Simulation summary

According to DFT (r2SCAN), a Ga atom (bonded to 4 O at 1.79 to 1.95 Å) in amorphous gallium-zinc oxide (5:1 Ga:Zn) (quenched, defect-free, sample ID 3) (remark: such values missed their lab check; a learned potential made the glass) has a ⁷¹Ga quadrupolar coupling constant C_Q of 23.2 MHz and an EFG asymmetry parameter η of 0.31. At the HSE06 on r²SCAN geometries level, a Ga atom (bonded to 4 O; 3.48 Å from the defect) at an O vacancy (charge 0; the missing O was bonded to 2 Ga and 1 Zn; nearest metals Ga at 1.2 Å, Ga at 1.5 Å, Zn at 2.7 Å, Ga at 3.5 Å and Zn at 3.6 Å) in amorphous Ga-Zn oxide (Ga:Zn = 2:1) (remark: such values missed their lab check; a learned potential made the glass; includes a lasting rearrangement of the glass) shows a ⁷¹Ga quadrupolar coupling constant C_Q of 11.7 MHz. According to LAK on r²SCAN geometries, a Ga atom (bonded to 5 O; 3.42 Å from the defect) at interstitial H (charge +1; as a hydroxyl; nearest metals Zn at 2.4 Å, In at 2.6 Å, Zn at 2.8 Å, Ga at 3.2 Å and Ga at 3.4 Å) in amorphous phase of In-Ga-Zn-O with 3:2:1 cation stoichiometry (remark: such values missed their lab check; a learned potential made the glass) has a ⁷¹Ga quadrupolar coupling constant C_Q of 20.8 MHz. According to HSE06 on r²SCAN geometries, a Ga atom (bonded to 4 O; 3.67 Å from the defect) at interstitial H (charge +1; as a hydroxyl; nearest metals Ga at 2.4 Å, Ga at 2.7 Å, Ga at 3.1 Å, Ga at 3.3 Å and Ga at 3.3 Å) in amorphous Ga2O3 (remark: such values missed their lab check; a learned potential made the glass) has a ⁷¹Ga quadrupolar coupling constant C_Q of 13.4 MHz. At the HSE06 on r²SCAN geometries level, a Ga atom (with a share of the trapped electrons; neighbours O at 1.85, 1.92 and 2.00 Å; nearest metal Ga at 2.46 Å; 3.93 Å from the defect) at interstitial H (charge -1; as a hydroxyl; nearest metals In at 2.5 Å, In at 2.5 Å, Ga at 2.5 Å, Ga at 2.6 Å and In at 2.6 Å) in amorphous indium-gallium oxide (1:2 In:Ga) (remark: such values missed their lab check; a learned potential made the glass; metals trap two of the electrons, and in HSE06 such forms are almost never as stable as charge +1; the sign means little, as η is near 1) shows a ⁷¹Ga quadrupolar coupling constant C_Q of -30.6 MHz and an EFG asymmetry parameter η of 0.89. According to DFT (r2SCAN), a Ga atom (bonded to 4 O; 3.51 Å from the defect) at an O vacancy (charge 0; the missing O was bonded to 1 In and 2 Ga; nearest metals Ga at 1.4 Å, In at 1.7 Å, Ga at 2.6 Å, Ga at 3.5 Å and Ga at 3.5 Å) in amorphous indium-gallium oxide (1:5 In:Ga) (remark: such values missed their lab check; a learned potential made the glass; includes a lasting rearrangement of the glass) has a ⁷¹Ga quadrupolar coupling constant C_Q of 16.5 MHz and an EFG asymmetry parameter η of 0.87. According to HSE06 on r²SCAN geometries, a Ga atom (bonded to 4 O; to 5 O without the defect; 2.63 Å from the defect) at an O vacancy with one H 2.9 Å away (charge -1; as H on metal; the missing O was bonded to 2 In and 2 Ga; the metals nearest to the vacant site are Zn at 0.9 Å, In at 2.2 Å, In at 2.4 Å, Ga at 2.6 Å and Zn at 3.4 Å) in amorphous In-Ga-Zn oxide (In:Ga:Zn = 2:3:1) (remark: such values missed their lab check; a learned potential made the glass; metals trap two of the electrons, and in HSE06 such forms are almost never as stable as charge +1) has a ⁷¹Ga quadrupolar coupling constant C_Q of 22.0 MHz. At the DFT (r2SCAN) level, a Ga atom (bonded to 4 O at 1.82 to 1.88 Å) (the 3rd highest in coupling of 3 such) in amorphous In-Ga-Zn oxide (In:Ga:Zn = 1:4:1) (defect-free, quenched sample 3) (remark: such values missed their lab check; a learned potential made the glass) shows a ⁷¹Ga quadrupolar coupling constant C_Q of 11.9 MHz and an EFG asymmetry parameter η of 0.89. According to HSE06 on r²SCAN geometries, a Ga atom (bonded to 4 O; 3.92 Å from the defect) at an O vacancy with one H 2.6 Å away (charge -1; as H on metal; the missing O was bonded to 4 Zn; the metals nearest to the vacant site are Zn at 1.5 Å, Zn at 1.6 Å, Zn at 1.8 Å, Zn at 2.1 Å and Zn at 3.5 Å) in amorphous gallium-zinc oxide (1:2 Ga:Zn) (remark: such values missed their lab check; a learned potential made the glass; metals trap two of the electrons, and in HSE06 such forms are almost never as stable as charge +1; the sign means little, as η is near 1) has a ⁷¹Ga quadrupolar coupling constant C_Q of 13.5 MHz. According to LAK on r²SCAN geometries, a Ga atom (with a share of the trapped electrons; neighbours O at 1.86, 1.88 and 2.05 Å; nearest metal Zn at 2.41 Å; 2.38 Å from the defect) at an O vacancy holding one H (charge -1; as H on metal; the missing O was bonded to 2 Ga and 2 Zn; nearest metals Zn at 1.3 Å, Ga at 1.9 Å, Ga at 2.4 Å, Zn at 2.5 Å and Zn at 2.9 Å) in amorphous In-Ga-Zn oxide (In:Ga:Zn = 1:1:4) (remark: such values missed their lab check; a learned potential made the glass; metals trap two of the electrons, and in HSE06 such forms are almost never as stable as charge +1) has a ⁷¹Ga quadrupolar coupling constant C_Q of -30.9 MHz and an EFG asymmetry parameter η of 0.69.